First-principles data

We ran r²SCAN+rVV10 on C3H6BrLiN2 (P2_1/c, monoclinic) and found that its distance between the nearest carbon and hydrogen atoms is 1.09 Å, its distance between the nearest carbon and nitrogen atoms is 1.17 Å, its distance between the nearest lithium and nitrogen atoms is 1.98 Å and its distance between the nearest lithium and bromine atoms is 2.50 Å. When As2FeHf6 (P-62m, hexagonal) is calculated with r2SCAN meta-GGA, the distance between the nearest hafnium and iron atoms is 2.55 Å and the distance between the nearest hafnium and arsenic atoms is 2.85 Å. When Hf3Rh2Zn3 (P-62m, hexagonal) is calculated with r2SCAN meta-GGA, the distance between the nearest hafnium and rhodium atoms is 2.67 Å and the minimum Zn–Zn interatomic distance is 2.71 Å. When FeMoV2 (P4/mmm, tetragonal) is calculated with r2SCAN meta-GGA, the distance between the nearest vanadium and iron atoms is 2.60 Å and the distance between the nearest vanadium and molybdenum atoms is 2.60 Å.